Simulation summary

formula; symmetry; case; method; remark; result
CaLa2PdPt2Sn3(010) surface; Amm2; 13.1 Å film; r²SCAN; -; specific surface energy 1.11 J/m²
C8Ta5Ti3; C222; W substitutional on Ti (W_Ti) (site 2 of 2), 1 in 6; MACE-MPA-0 (machine-learned potential); -; substitution energy 2.06 eV
La4Y4SnGe3O2; Amm2; -; PBEsol; -; "density of electronic states g(E) within roughly 0.4 eV on either side of the Fermi level 0.767 states/eV per atom; alloy formation enthalpy from the I4/mmm parent compounds La2Y2Sn2O and La2Y2Ge2O 6.973 meV/atom"
Al2As5B2In; R3m; -; BEEF-vdW; doubtful: it includes the strain energy of another functional's geometry; formation energy per atom 0.05 eV per atom
AsNiPZr2(11-20) surface; P63/mmc; 3.8 Å film; HSE06; -; theoretical E_gap 0.00 eV
Br2Yb; Pbcn; La substitutional on Yb (La_Yb), 1 in 8; OFR2; doubtful: a missing or small moment may come from starting with too little spin, or none; substitution energy 2.14 eV
half-Heusler HfRhAs; F-43m; Y substituting for Hf, 1 in 8; rSCAN; -; "theoretical maximum bandgap in the neighbourhood of the Fermi energy 0.689 eV; theoretical energy separation between the highest filled and lowest empty states 0.000 eV"
NO2Ti6; P-31m; -; MACE-MPA-0 (machine-learned potential); -; formation energy per atom -1.71 eV per atom
Pt5Cu; C2/m; (110) surface, 10.7 Å film; HSE06; doubtful: it includes the strain energy of another functional's geometry; specific surface energy 1.88 J/m²
Ga3N2Sc7; Cmmm; neutral Ga-site vacancy (V_Ga) (next to 2 Ga and 10 Sc), 24-atom cell; optB88-vdW; -; density of electronic states g(E) within roughly 0.4 eV on either side of the Fermi level 0.639 states/eV per atom
CdHgMgS3; Cm; -; DSH; -; "theoretical maximum bandgap in the neighbourhood of the Fermi energy 2.446 eV; theoretical energy separation between the highest filled and lowest empty states 2.446 eV"
AgRuScY(110) surface; P4mm; 11.7 Å film; HSE06; doubtful: it includes the strain energy of another functional's geometry; specific surface energy 1.42 J/m²
SSb2Te2; P2/m; isolated sheet, 3 layers; TPSS; -; theoretical E_gap 0.29 eV
Hf3Zr2S6Se4; P3m1; La substituting for Zr (next to 6 S), 1 in 6; rVV10; -; substitution energy 0.65 eV
Cd2HgZn2Se5; R3m; -; r²SCAN; -; hole effective mass (harmonic mean over directions) 0.217 m0
AgLa8Sn2; C2/m; -; r²SCAN; -; shortest interatomic distance d_min 3.138 Å